Simulation summary

r²SCAN run on PtRh4 in Immm, #71 finished: energy of formation = -0.01 eV per atom
r2SCAN+U+rVV10 run on Mg4O5V in I4/m, #87 finished: volume = 9.4 Å³ per atom
r²SCAN run on (110)-oriented Gd3LuO36Ta12 surface in Cm, #8 finished: surface energy = 1.29 J/m²
r²SCAN run on GeO7Y3 in C2221, #20 finished: energy of formation = -3.10 eV per atom